Simulation summary

With PBEsol+DMFT, we obtain for a chlorine substitutional on fluorine (site 1 of 2) in post-perovskite NaCoF3 (1 out of 18) a highest long-lived on-site d-electron moment in the paramagnetic (PM) phase of 2.940 μB and a maximum equal-time d-shell moment of 2.950 μB.